Calculations on TiSi2C3 (Pmm2) (on the lattice of ZrSi2C3) with DFT-HSE06 yield a nearest-neighbor distance averaged over all atoms of 1.965 Å and a mean distance between the titanium site and the 4 closest atoms of 2.064 Å.
Calculations on cubic cadmium peroxide (biaxial ε∥ = -2.4%, (110) plane) with DFT-r2SCAN (remark: without LO-TO splitting) yield a highest Γ-point phonon frequency of 885 cm-1.
Calculations on orthorhombic CaO3 (Aea2, orthorhombic) (biaxial ε∥ = +1%, (001) plane) with DFT-HSE06 yield a calculated minimum vertical band gap of 4.651 eV.
Calculations on HfSTe (C2/m) with r2SCAN+rVV10 yield an electronic density of states near the Fermi level (within about 0.2 eV) of 0.110 states/eV per atom.